Crystal  System  Theory  Remark  TS Ru···C distance (bond cleavage) [Å]  C-H separation at the saddle point for the nascent bond [Å]  Imaginary frequency of the transition state (magnitude, rigid slab) [1/cm]  net adsorbate charge at the transition state from Bader analysis [e]  ZPE difference between transition state and initial state [eV]
reaction Ru(EtCp)* + H* → Ru* + EtCpH* on Ru(10-11)  EtCpH: 1-ethylcyclopentadiene  rev-vdW-DF2  the saddle is only one stage's, and another may be higher; DFT didn't follow the whole path  3.38  1.13  88  -0.48  0.02